Computed values

| crystal | symmetry | functional | lowest ω_opt(Γ) (< 0 if imaginary) [cm-1] |
|---|---|---|---|
| Ru5Pt | P-6m2, hexagonal | PET-OMat-S (machine-learned potential) | 68.53 |